MgCu2-type Fe₂Zr, neutral Fe vacancy (V_{Fe}), 24-atom cell, Zr-rich by GGA-PBEsol → E_f 2.36 eV
ZnSiN2 in R3m, neutral N vacancy (next to 1 Si), 28-atom cell, from the pure elements by GGA-PBEsol → E_f 1.89 eV
rock-salt RbH in Fm-3m, neutral H vacancy, 32-atom cell, H-rich by GGA-PBEsol → E_f 0.91 eV
monoclinic KO3Cl in P21/m, neutral Cl vacancy, 40-atom cell, from the pure elements by GGA-PBEsol → E_f 1.58 eV
GeSi3O8 in P2/m, neutral Ge vacancy, 48-atom cell, from the pure elements by TPSS (remark: doubtful: it includes the strain energy of another functional's geometry) → E_f 10.97 eV
Zr3TiN4 in Pm-3m, neutral Zr vacancy, 32-atom cell, from the pure elements by GGA-PBE → E_f 3.38 eV
SnZn₂GeO₆ in R3, neutral Ge vacancy (V_{Ge}), 40-atom cell, from the pure elements by MACE-MPA-0 (machine-learned potential) → E_f 9.21 eV
ordered Ta₀.₅Nb₀.₅C in P3̄m1, neutral Ta vacancy (V_{Ta}), 32-atom cell, from the pure elements by GGA-PBEsol → E_f 6.48 eV
Nb₂SrBaO₆ in P4/mmm, neutral O vacancy (V_{O}) (site 2 of 3), 30-atom cell, from the pure elements by MACE-MPA-0 (machine-learned potential) → E_f 5.47 eV
Pt₄Os in R3̄m, neutral Pt vacancy (V_{Pt}) (next to 12 Pt), 35-atom cell, Pt-rich by GGA-PBEsol → E_f 1.15 eV
ordered Ge₀.₅Si₀.₅O₂ in Cmmm, neutral O vacancy (V_{O}) (next to 1 Ge and 2 Si), under -1.5% of biaxial strain in the (001) plane ({001} on the underlying tetragonal axes), 24-atom cell, from the pure elements by RPBE (remark: doubtful: it includes the strain energy of another functional's geometry) → E_f 3.80 eV
Ba3Zr2O7 in I4/mmm, neutral Zr vacancy, 24-atom cell, from the pure elements by r²SCAN+rVV10 (remark: doubtful: it includes the strain energy of another functional's geometry) → E_f 17.06 eV
perovskite potassium magnesium fluoride, neutral Mg vacancy (V_{Mg}), 40-atom cell, from the pure elements by r²SCAN → E_f 14.17 eV
AlCdBaSi₂ in P3m1, neutral Al vacancy (V_{Al}), 30-atom cell, from the pure elements by SevenNet-l3i5 (machine-learned potential) → E_f 0.45 eV
Mo4Se7Te in P3m1, neutral Se vacancy (site 3 of 7), 36-atom cell, from the pure elements by PBE+D3(BJ) → E_f 3.19 eV
TiSn3O8 in C222, neutral O vacancy (site 2 of 3), 36-atom cell, from the pure elements by r²SCAN (remark: doubtful: it includes the strain energy of another functional's geometry) → E_f 4.38 eV